Calculated properties

formula	symmetry	case	theory	remark	change in defect formation energy at -1.5% volumetric strain under hydrostatic deformation, charge state 0 [meV]	change in defect formation energy at +1.5% volumetric strain under hydrostatic deformation, charge state 0 [meV]	strain-induced shift in formation energy under -2% in-plane biaxial strain on (001), charge state q = 0 [meV]	strain-induced shift in formation energy under +2% in-plane biaxial strain on (001), charge state q = 0 [meV]	change in defect formation energy at -1% strain under uniaxial stress along [100], charge state 0 [meV]	change in defect formation energy at +1% strain under uniaxial stress along [100], charge state 0 [meV]
ordered Hf0.5Zr0.5O2	Pc	complex of an Al-for-Hf substitution and a Ta-for-Hf substitution, ordered alloy, lowest-energy configuration for each charge state	HSE06	not checked against measurements	-137	112	-278	54	7	-30